## clean TiO₂-terminated (001) surface of tetragonal SrTiO₃, etch step *OH + *OH → *O + H2O(g) (H2O forming from OH and a neighbouring OH; once the site has reacted with 2 HCl), simulation cell with a 1.21 nm² cross-section parallel to the surface
r2SCAN+rVV10 results
remark: not checked against measurements; a better way to the gas may need less
product desorption energy: 1.34 eV

## α-cristobalite SiO2(101) with 4.9 single silanols per nm², reaction O-Co(C5H5)* + H2 → O-CoH* + CpH (co-reactant's ligand exchange; following O-H* + CoCp2 → O-Co(C5H5)* + CpH; the grafted Co is bonded to one O and one OH of the surface), 1.63 nm² cell
HSE06-D3(BJ)//r2SCAN+rVV10 results
remark: not checked against measurements; the reference surface isn't in its lowest form
desorption energy of the gaseous product: 0.46 eV

## RuAl(110) with 1.0 Br per nm² on its terrace, etch step *AlBr2 + *Br → AlBr3(g) (the Al is an adatom, and takes Br from the terrace), 1.00 nm² cell
RPBE//r2SCAN+rVV10 results
remark: not checked against measurements; its electronic state is in doubt; r2SCAN+rVV10's magnetism here may be an artefact
E_des of the product from its lowest-energy adsorbed state found: 1.49 eV

## Ti(0001) with 3.4 Br per nm² on its terrace, etch step *TiBr3 + *Br → TiBr4(g) (the Ti is an adatom, and takes Br from the terrace), 1.19 nm² cell
r2SCAN+rVV10 results
remark: not checked against measurements; r2SCAN+rVV10's magnetism here may be an artefact
product desorption energy: 5.82 eV

## pristine α-Al₂O₃(11̄02), etch step *OH + *OH → *O + H2O(g) (H2O forming from OH and a neighbouring OH; once the site has reacted with 2 HBr), computational cell spanning 1.22 nm² in the surface plane
RPBE//r2SCAN+rVV10 results
remark: not checked against measurements; includes a rearrangement after desorption
desorption energy of the gas-phase product: 1.03 eV

## β-Si3N4(0001) with 6.0 NH2 and 6.0 NH per nm², reaction N-H* + SiBr4 → N-SiBr3* + HBr (first ligand exchange), 1.50 nm² cell
HSE06-D3(BJ)//r2SCAN+rVV10 results
remark: not checked against measurements; includes a rearrangement after desorption
desorption energy of the gas-phase product: -0.02 eV

## GaF₃(011̄2) slab with one more GaF₃ unit, ligand transfer F* + SiCl4 → Cl* + SiFCl3, which hands Cl to the added Ga atom (originally bonded to 6 F), simulation cell with a 2.01 nm² cross-section parallel to the surface
ωB97M-V//r2SCAN+rVV10 results
remark: not checked against measurements; includes a rearrangement after desorption; the product has a lower form
product desorption energy: -0.24 eV

## AlN(101̄0) with Al-NH₂ and N-H surface groups, one on each top Al and N atom, reaction N-H* + N-Ta(NH2)4* → (N)2Ta(NH2)3* + NH3 (condensation; following N-H* + TaCl5 → N-TaCl4* + HCl and then N-TaCl4* + NH3 → N-TaCl3(NH2)* + HCl and then N-TaCl3(NH2)* + NH3 → N-TaCl2(NH2)2* + HCl and then N-TaCl2(NH2)2* + NH3 → N-TaCl(NH2)3* + HCl and then N-TaCl(NH2)3* + NH3 → N-Ta(NH2)4* + HCl; the grafted Ta is bonded to one N of the surface), cell cross-section 0.93 nm² parallel to the surface
r2SCAN+rVV10 results
remark: not checked against measurements; a surface group had already gained or lost an atom, unlike in the equation; the starting fragment isn't quite the equation's
desorption energy of the gaseous product: 1.05 eV

## (111)-oriented silicon in which every top surface atom carries one H atom, etch step (*Si)SiI3 + HI(g) → *SiH + SiI4(g) (HI breaking the last Si-Si back bond; once the site has reacted with 2 HI), computational cell spanning 1.15 nm² in the surface plane
r2SCAN+rVV10 results
remark: not checked against measurements; a better way to the gas may need less; may include the relief of strain in an etched pit; other bonds change too; the product probably lies well above its usual form
desorption energy of the gas-phase product: 0.53 eV

## amorphous AlOF, ligand transfer F* + SiBr4 → Br* + SiFBr3, which hands Br to a top Al atom (originally bonded to 4 F and 2 O), simulation cell with a 1.39 nm² cross-section parallel to the surface
HSE06-D3(BJ)//r2SCAN+rVV10 results
remark: not checked against measurements; includes a rearrangement after desorption; one site of one small amorphous model; the starting site has a lower form
product desorption energy: -0.14 eV